Calculated properties

formula  space group  system  method  mean distance to the nearest neighbour [Å]  distance between the film's outermost nuclei [Å]  shortest distance between two atoms [Å]
Sc6Zr2O(100) surface  C2/m, #12  5.8 Å film  r2SCAN  2.590  3.686  2.174
Ti4IrAu(101) surface  P4/mmm, #123  11.6 Å film  r2SCAN  2.683  10.65  2.472
RhCo(101) surface  P4/mmm, #123  10.5 Å film  r2SCAN  2.517  8.545  2.460
fcc Ir(311) surface  -  13.9 Å film  r2SCAN  2.642  12.37  2.595